Within GGA-PBEsol, Fe$_{6}$Pt$_{3}$PdNi$_{2}$ (P4/mmm) is found to have a mean atomic volume of 13 Å^3/atom.
Within PET-OMat-S (machine-learned potential), CaPuO4 (R-3m) is found to have a mean atomic volume of 13 Å^3/atom.
Cu$_{2}$ZnSiSe$_{4}$ (Pmn2$_{1}$) was studied in r²SCAN, where its mean atomic volume equals 21 Å^3/atom.
Within MACE-MPA-0 (machine-learned potential), SrMg$_{2}$Zn$_{6}$ (Immm) is found to have a mean atomic volume of 21 Å^3/atom.